When the neutral Si self-interstitial in Ge5Si [No. 44] (under -0.75% of biaxial strain in the (001) plane, 54-atom cell, Ge-rich) is calculated with DFT-PBEsol (remark: doubtful), the formation energy E_f is 3.3 eV.
We ran DFT-PBEsol on CsRbO2 [Imm2] and found that its mh* (harmonic average over directions) is 1.782 m_0, its G_Hill is 6.16 GPa and its Young's modulus (Voigt–Reuss–Hill average) is 17.20 GPa.
When the (010) surface of ZnGeN2 (zinc germanium nitride) [No. 14] (12.7 Å film) is calculated with DFT-PBEsol, the IP is 5.9 eV.
When InS (indium monosulfide) [No. 194] is calculated with r2SCAN+D3(BJ), the a is 3.870 Å, the c-axis lattice parameter is 16.32 Å, the crystallographic density Dx is 4.610 g/cm3, the average distance from each atom to its closest neighbor is 2.520 Å and the average interlayer spacing is 8.158 Å. In experiments on InS (Pnnm), the density is 5.18 g/cm³.
When a sheet of VReSe3S is calculated with DFT-PBE (remark: doubtful), the IP is 5.0 eV.
When a Bi substitutional on Mo (site 1 of 3) in TiMoN2 [No. 174] (1 in 9) is calculated with DFT-PBE, the average DOS within approximately ±0.4 eV of the Fermi level is 0.218 states/eV per atom.
We ran DFT-PBE on the (110) surface of zinc-blende boron phosphide [No. 216] (16.1 Å film) and found that its electron affinity (EA) is 5.1 eV.
We ran PET-OMAD-S (machine-learned potential) on the (101) surface of C16 Zr2Ni (10.2 Å film) and found that its surface formation energy is 1.8 J m-2.
When Li6AsPO8 [No. 6] is calculated with DFT-PBE, the me* is 0.76 m_0.
When a B substitutional on Si in ZnSiN2 (zinc silicon nitride) [No. 160] (1 in 7) is calculated with SCAN, the calculated largest eigenvalue gap in the neighborhood of the Fermi level is 1.508 eV and the calculated E_LUMO − E_HOMO is 0.000 eV.
When the (110) surface of ordered PbS0.8Te0.2 [No. 87] (20.1 Å film) is calculated with HSE06@PBE, the IP is 4.5 eV.
When an In substitutional on W in HfWO4 [No. 65] (1 in 4) is calculated with DFT-r2SCAN, the a is 6.769 Å, the b is 6.899 Å, the c-axis lattice parameter is 3.108 Å, the mean dopant-site bond length (CN = 6) is 2.177 Å and the relative change in volume per atom is 1.495 %.
When Al2NP [No. 26] is calculated with DFT (LDA) (remark: doubtful: it includes the strain energy of another functional's geometry), the ΔEf is -1.0 eV per atom.
When a Ga substitutional on Mg in ordered Mg0.75Zn0.25O [No. 221] (1 in 12) is calculated with vdW-DF, the calculated largest eigenvalue gap in the neighborhood of the Fermi level is 2.162 eV and the calculated E_LUMO − E_HOMO is 0.000 eV.
When Cu3Au-type Pt3Pb is calculated with rev-vdW-DF2, the average DOS within approximately ±0.4 eV of the Fermi level is 0.362 states/eV per atom.
When the (11-20) surface of Zn4S3Se [P3m1] (5.7 Å film) is calculated with revPBE, the electron affinity (EA) is 3.2 eV.